DFT results

formula  space group  system  method  remark  result
wurtzite GaN  P63mc  Si on N's site, net spin 1 μB at charge +4 and 0 μB at charge +3, in a metastable form at charge +4  r2SCAN  it has rearranged away from the named sites; one charge is never the lowest (negative U); the same atoms are lower as another defect; an unsure charge correction; such energies were too low in their lab check  vertical transition energy for radiative electron capture, initial charge state +4 1.60 eV; vertical valence-band-to-defect transition energy, initial charge +4 0.76 eV
Pca2₁ Hf0.5Zr0.5O2 with 6.25% Dy on cation sites, compensated by vacancies on 1.56% of O sites  -  fully relaxed, one Hf15Zr15Dy2O63 special quasirandom structure (SQS), single-domain, x_1 along the long axis and x_3 along P, with P referenced to fluorite  r2SCAN  not checked against measurements  elastic stiffness constant C11 353 GPa; elastic stiffness constant C22 382 GPa; elastic stiffness constant C33 381 GPa; elastic stiffness constant C23 126 GPa; elastic stiffness constant C13 108 GPa; elastic stiffness constant C12 139 GPa
Ti on free-standing pristine 1L 1H-MoS2 under +2% biaxial strain (tensile)  -  -  HSE06+rVV10 on r2SCAN+rVV10 geometries  not checked against measurements; assumes that the spin changes freely  through-sheet diffusion barrier from where the atom lands 0.96 eV
clean Si(001)-2×1 at an in-plane strain of +3.0%  -  reaction Ge2H6(g) → GeH3* + GeH3* (dissociative adsorption; the two halves go to facing atoms of two dimer rows) at whichever two nearby dimer atoms give the lowest path (bare Si and bare Si), lateral cell area of 2.51 nm²  r2SCAN+rVV10  -  zero-point vibrational energy (ZPVE) correction to the barrier height, measured from the adsorbed state 0.00 eV; ΔE_ZPE of the TS with respect to the separated reactants 0.00 eV; zero-point energy correction to the adsorption energy before reaction 0.01 eV
AlN(0001) with 75% NH2 and 25% NH3 on the top-layer Al sites  -  F atom (bonded to Al of the surface; accepting an H bond from F, accepting 2 H bonds from N) of reacted F2 (split into HF (with H from the slab, with no bond to the surface) and F (on Al)), adsorbed at an areal density of 1.00/nm²  PBEsol ΔSCF on r2SCAN+rVV10 geometries  not checked against measurements; the slab has an unscreened polarization field; other products may be lower  F 1s core-level shift with respect to F bound to another F in gaseous F2 -7.23 eV
amorphous In-Ga-Zn-O (In:Ga:Zn = 1:1:4)  -  O atom (neighbours Ga at 1.83 Å (which has 4 O), Zn at 1.92 Å (4 O), In at 2.28 Å (6 O)), quench 2, defect-free, rearranged to lower energy, 1 eV broadening, energies calibrated to expt. ZnO peak  LAK with a full core hole on r2SCAN geometries  such values missed their lab check; a learned potential made the glass  O K-edge onset energy (σ = 0.25 Mb) 531.72 eV; E_centroid (O K-edge XAS, 528–548 eV) 538.51 eV; O K-edge XANES peak energy (peak 1 of 3) 534.0 eV; O K-edge XAS peak position (peak 2 of 3) 536.0 eV; hν at O K-edge XAS peak 3 of 3 543.9 eV
the reactant complex of the gas-phase reaction Zr(N(CH3)2)4 + cyclo[NHSiH2NHSiH2] → Zr(cyclo[NSiH2NHSiH2])(N(CH3)2)3 + HN(CH3)2  -  singlet; second reactant: a molecular model of a silazane ring of two Si; surface modeled: silicon nitride  ωB97X-D3(BJ)  -  scissile Zr–N bond distance 2.30 Å; Mayer bond order for the zirconium–nitrogen bond that undergoes cleavage in the reaction 0.40; scissile H–N bond distance 1.01 Å; Mayer bond order for the hydrogen–nitrogen bond that undergoes cleavage in the reaction 0.91; Zr–N distance (bond formed in the reaction) 2.45 Å; Mayer bond order of the Zr–N bond formed in the reaction 0.32
Ru monomer on bare TaC(100)  -  -  transition-state theory on rev-vdW-DF2 with r2SCAN+rVV10's prefactor  the same calculation in r2SCAN+rVV10 missed its lab check on barriers  surface-diffusion hop rate per path, lowest-barrier direction, 25 °C 2.7e+08 s⁻¹; surface-diffusion hop rate per path, lowest-barrier direction, 100 °C 1.2e+09 s⁻¹; surface-diffusion hop rate per path, lowest-barrier direction, 250 °C 6.6e+09 s⁻¹; surface-diffusion hop rate per path, lowest-barrier direction, 400 °C 1.7e+10 s⁻¹
breakdown of CCHCHCC already adsorbed on Al/Ni-terminated NiAl(110) into CHCC* and CHC*  -  -  rev-vdW-DF2  this method missed its lab check  barrier height from the adsorbed reactant to the transition state 1.55 eV
aqueous equilibrium [MoO3(OH)]⁻ + C2H5NO2 ⇌ [MoO3(C2H4NO2)(H2O)]⁻  -  ligand, in any protonation state: glycinate  ωB97M-V/SMD//B3LYP-D4 with 12 explicit outer waters  not checked against measurements, and ωB97M-V/SMD's mean absolute error on binding constants is 1.8 log units  log_10 K (25 °C) 1.1; standard-state reaction Gibbs free energy (25 °C) -6.4 kJ/mol
an isolated pair of neutral H and Y atoms  -  lowest electronic state found, spin-unrestricted  scalar-relativistic r2SCAN  -  total spin squared ⟨S²⟩ at an interatomic distance of 0.6 Å 0.00; total spin squared ⟨S²⟩ at an interatomic distance of 0.7 Å 0.00; total spin squared ⟨S²⟩ at an interatomic distance of 0.8 Å 0.00; total spin squared ⟨S²⟩ at an interatomic distance of 0.9 Å 0.00; total spin squared ⟨S²⟩ at an interatomic distance of 1 Å 0.00; total spin squared ⟨S²⟩ at an interatomic distance of 1.1 Å 0.00
ZnInGaO4  R3m, no. 160  substitutional Al on the Zn site, modeled as ordered, 1 x 10^20 defects per cm^3 of charge +1, ignoring phonon scattering by free carriers, mean over all directions  r2SCAN + T-matrix and Boltzmann transport  this method missed its lab check on dopants that give free carriers; the defect's scattering is probably a little low; the real, disordered material conducts heat much less well  lattice thermal conductivity κL at room temperature including only the force-constant perturbation of the defect 23.1 W/m·K
amorphous In-Zn oxide (In:Zn = 1:1)  -  O atom (bonded to 1 In and 2 Zn at 1.94 to 2.08 Å), defect-free, quenched sample 2  r2SCAN with semicore states  such values missed their lab check; a learned potential made the glass  ¹⁷O C_Q 3.30 MHz
Ru  P63/mmc, no. 194  kink in the close-packed steps (A and B in turn) on the (0001) surface, no reconstruction, (-1 3 -2 18) vicinal surface with 8.4 Å wide terraces and a kink-kink distance of 6.7 Å, average of A- and B-type steps, average for 6-fold coordinated Ru atoms (neighbors within 3.15 Å)  PBEsol  -  z − z_bulk (z along the outward normal of the vicinal surface) -0.17 Å; average bond length change relative to bulk -3.2 %; centre of gravity of the occupied d states referenced to the Fermi energy -2.44 eV
amorphous Sc2O3 (a-Sc2O3)  -  -  HSE06 on r2SCAN+rVV10 cells  a learned potential made the glass  theoretical bandgap including band-tail states 5.58 eV
gaseous Si(CH3)2(N(CH3)2)(CH2SiH2CH2SiH2N(CH3)2)  -  -  ωB97X-D3(BJ)  -  dipole moment 1.72 D